Calculated properties

compound; case; theory; remark; segregation energy relative to the most stable site in bulk Cu (negative = favourable) [eV]
P diffusion along the coincidence interface of Cu(111) with bcc Ta(110); CSL-type match of 14:10 surface cells, in-plane rotation 10.2°, Ta strain 3.1% and -2.7%; PBEsol; "the same calculation in r2SCAN missed its lab check; an idealized interface"; -0.65
Cl diffusion along the Σ7 (111) twist grain boundary in fcc Cu; -; PBEsol; the same calculation in r2SCAN missed its lab check; -0.56
Bi diffusion along the Cu(111)/Si-terminated 3C-SiC(111) coincidence interface; lattices matched 13:9 by surface cells, in-plane rotation 13.9°, SiC lattice strained to fit by -1.4% and -1.4%; RPBE; "the same calculation in r2SCAN missed its lab check; an idealized interface"; -0.62
Mn diffusion along the coincidence interface of Cu(111) with Al-terminated α-Al2O3(0001); matched at 13:4 surface cells, rotated by 13.9°, Al2O3 strained by -4.2% and -4.2%; PBEsol; "the same calculation in r2SCAN missed its lab check; an idealized interface; the cell's two interfaces act on each other across the thin layer"; -0.87